We ran DFT-HSE06 on a nitrogen substitutional on carbon next to a silicon vacancy (N$_{C}$–V$_{Si}$) in beta-SiC (energetically preferred configuration in each charge state) (remark: the spin is unsure; not checked against measurements) and found that its formation enthalpy change ΔH$_{f}$ of the defect (q = +1, E$_{F}$ = E$_{VBM}$) at -1.5% hydrostatic volumetric strain is 10 meV, its formation enthalpy change ΔH$_{f}$ of the defect (q = +1, E$_{F}$ = E$_{VBM}$) at +1.5% hydrostatic volumetric strain is -22 meV, its ΔE$_{f}$ at -2% biaxial strain in the (001) plane, lowest-energy defect orientation, q = +1, E$_{F}$ = E$_{VBM}$ is 6 meV, its strain-induced shift in formation energy for the lowest-energy defect orientation, uniaxial stress along [110], -1% strain, q = +1, E$_{F}$ = E$_{VBM}$ is 26 meV and its strain-induced shift in formation energy for the lowest-energy defect orientation, uniaxial stress along [110], +1% strain, q = +1, E$_{F}$ = E$_{VBM}$ is -14 meV.
When a fluorine substitutional on oxygen next to a fluorine substitutional on oxygen (F$_{O}$–F$_{O}$) in theta-Al$_{2}$O$_{3}$ (energetically preferred configuration in each charge state) is calculated with DFT-HSE06 (remark: the supercell may bias an open shell's anisotropy; not checked against measurements), the formation enthalpy change ΔH$_{f}$ of the defect (q = -1, E$_{F}$ = E$_{VBM}$) at -1.5% hydrostatic volumetric strain is 172 meV, the formation enthalpy change ΔH$_{f}$ of the defect (q = -1, E$_{F}$ = E$_{VBM}$) at +1.5% hydrostatic volumetric strain is -172 meV, the ΔE$_{form}$ (-2% biaxial strain, (001) plane, q = -1, E$_{F}$ at VBM) is 104 meV, the ΔE$_{form}$ (+2% biaxial strain, (001) plane, q = -1, E$_{F}$ at VBM) is -129 meV, the ΔE$_{f}$ (q = -1, E$_{F}$ = E$_{VBM}$) at -1% strain under uniaxial stress along [100] is 32 meV and the ΔE$_{f}$ (q = -1, E$_{F}$ = E$_{VBM}$) at +1% strain under uniaxial stress along [100] is -30 meV.